When Cs4CuAuP2 (space group C2/m, No. 12) is calculated with r2SCAN with spin–orbit coupling, the spin-orbit-induced spin splitting in the valence band is 0.00 meV, the VB spin-splitting coefficient α is 0.00 eV Å, the SOC-induced conduction-band spin splitting is 0.00 meV and the spin-splitting coefficient α for conduction electrons is 0.00 eV Å.